Simulation summary

DFT (r2SCAN) gives SSe₂Y₃ (space group Immm) an Y 4d electron count per atom (filled states) of 2.2, a Se 4p electron count per atom (filled states) of 4.6, an occupied Se 4p band center relative to the Fermi level of -5.18 eV, a S 3p electron count per atom (filled states) of 4.6 and an occupied S 3p band center relative to the Fermi level of -5.69 eV.

r2SCAN+rVV10 predicts that GaSiTe3 (space group P-31m) has a volume of 29.2 Å³ per atom.

DFT (r2SCAN) predicts that Ba₂CuIr₃Sn₄ (space group P4̄m2) has a volume of 23.5 Å³ per atom.

r2SCAN + spin-orbit coupling predicts that As₂Se₃ (diarsenic triselenide) (space group P2₁/m) has a spin splitting of the valence band of 0.00 meV, a valence-band spin-splitting coefficient α of 0.00 eV Å, a spin-orbit-induced spin splitting in the conduction band of 0.00 meV and a conduction band spin splitting parameter αc of 0.00 eV Å.